| Formula | Space group | Method | Result |
|---|---|---|---|
| yttrium chromium molybdenum oxide (YCrMoO$_6$) | P$\bar{3}$1c, No. 163 | r2SCAN+U | computed energy gap 1.61 eV |
| sodium strontium gadolinium fluoride (Na$_2$SrGdF$_8$) | I$\bar{4}$m2, No. 119 | r2SCAN | distance between the nearest gadolinium and fluorine atoms 2.29 Å; distance between the nearest sodium and fluorine atoms 2.43 Å; distance between the nearest strontium and fluorine atoms 2.46 Å |
| Y-Cu-Al-Sn compound Y$_3$CuAl$_3$Sn$_2$ | P$\bar{6}$2m, No. 189 | r2SCAN | plasma frequency ω$_p$ 3.64 eV; RMS Fermi velocity 5.49 ×10⁵ m/s; ρλ 21.1 ×10⁻¹⁶ Ω m²; minimum plasma energy ħω_p 3.26 eV; maximum plasma frequency 3.81 eV; resistivity scaling figure of merit ρλ for the best axis 19.2 ×10⁻¹⁶ Ω m² |
| C$_{11}$H$_{10}$N$_2$O$_2$S$_2$ | P$\bar{1}$, No. 2 | r2SCAN+rVV10 | elastic tensor component C$_{44}$ 6.7 GPa; elastic tensor component C$_{55}$ 9.0 GPa; elastic tensor component C$_{66}$ 6.1 GPa; elastic tensor component C$_{14}$ -2.6 GPa; elastic tensor component C$_{15}$ -1.4 GPa; elastic tensor component C$_{16}$ -0.1 GPa |
| Hf-Cr-Co compound HfCrCo | Imma, No. 74 | r2SCAN | magnitude of the Cr spin magnetic moment with spin-orbit coupling 2.24 μ_B |
| SrTeSe$_2$ | P1, No. 1 | HSE06 | computed direct band gap 1.16 eV; computed direct gap E$_g$,dir with spin-orbit coupling included 1.14 eV |
| Cs3YSc2Te6 | C2/m | r2SCAN shifted to the HSE06 gap+SOC | refractive index n for 589 nm light polarised normal to (001) 2.78; b-axis refractive index at 589 nm 3.28; refractive index n$_a$ at 589 nm 3.29 |
| thallium fluoride (TlF$_3$) | Im$\bar{3}$, No. 204 | r2SCAN | electron DOS mass m$_{de}$ 0.47 m₀; N$_c$ at 300 K 8.2e+18 per cm³; energy of the next conduction band above the lowest one 3.61 eV; hole effective mass 1.4 m₀; hole DOS mass m$_{dh}$ 6.6 m₀; effective DOS N$_v$ (T = 300 K) 4.2e+20 per cm³ |